First-principles data

crystal, space group, system, functional, remark, result
NdFe4Al8, I4/mmm, "neutral Al-site vacancy (VAl) (14-fold site), pure-element reservoirs, 26-atom supercell", DFT (PBEsol), -, formation enthalpy 2.6 eV
Nb4GaC2, R-3m, "neutral Nb vacancy (site 2 of 2), 28-atom cell, from the pure elements", hybrid DFT (HSE06), doubtful: it includes the strain energy of another functional's geometry, formation enthalpy 3.6 eV
TiP2S6, R3, "atomically thin sheet, 1 ML", r²SCAN+D3(BJ), -, ionization potential (IP) 6.7 eV
Zr2TiS6, -, "neutral Zr-site vacancy (VZr) in a sheet, 27-atom host supercell", DFT (LDA), doubtful, ionization potential (IP) 6.6 eV
Y2FeC2, C2/m, "(001) face, 16.9 Å thin film", HSE12s, doubtful, work function 2.3 eV
Ca6La3AlGa2N3, C2/m, -, DFT (r2SCAN), -, cell volume per atom 24 Å^3/atom
Cu4In3Bi, Pmm2, -, MACE-MPA-0 (machine-learned potential), -, cell volume per atom 20 Å^3/atom
ordered Hg0.2Zn0.8S0.2Te0.8, R3m, -, DFT (r2SCAN), doubtful: the gap is so narrow that the bands may be inverted, me* 0.07 m₀